DFT results

phonons alone in PBEsol, at 300 K predicts that LaIrP [I41md] has an electron MFP at room temperature of 1.9 nm.
Boltzmann equation in PET-MAD, on a structure that the potential relaxed and DFT didn't gives rhombohedral BaSc2Si2O8 [R-3, #148] (temperature: 300) a relative coherence contribution to the lattice thermal conductivity at room temperature (BTE, machine-learned potential) of 21 %, a 4ph share of the total scattering rate of heat-carrying phonons at room temperature (phonon BTE with an ML potential) of 13 % and a thermal-conductivity-weighted median phonon mean free path at room temperature from the BTE with a machine-learning interatomic potential of 2.3 nm.
HSE06+D3 predicts that trigonal ZnIn2Se4 [P3m1, #156] has a magnetic moment of 0.00 μB/atom.
HSE06 predicts that Cs2TlBiF6 [I4/m] has a calculated minimum direct energy gap of 4.24 eV.
r²SCAN gives Sb5Te4 [P-3m1] a total solar absorptance of a smooth, flat surface of 26 %, a quasi-static Q_LSPR (−ε1/ε2) at 633 nm of 0.67, a R(633 nm) of 76 %, a light transmittance τv of a layer of thickness 10 nm under daylight illumination of 12 %, a variation of reflectance R with polarisation at 633 nm of 2 points and an intermediate-to-maximum principal plasma frequency ratio of 1.
r²SCAN gives tetragonal ErYbMg2 [P4/mmm, #123] (remark: 4f moments left out) a maximum on-site magnetic moment of 0.11 μB, a μ_0M_s of 0.04 T, a magnitude of the spin polarisation P at the Fermi energy of 30 % and an energy of the lowest non-ferromagnetic order relative to the ferromagnetic state of 4 meV per magnetic atom.
Boltzmann equation in r2SCAN gives cubic Mg3ZrN3F [Pm-3m, #221] (temperature: 300) a directionally averaged lattice contribution to the thermal conductivity at room temperature (DFT, r2SCAN) of 14.4 W/m·K.
r²SCAN gives Li2PtP2 [P4/mbm] a density ρ of 6.02 g/cc, an atomization energy per atom of 3.93 eV/atom and a N(EF) of 0.262 per eV per atom.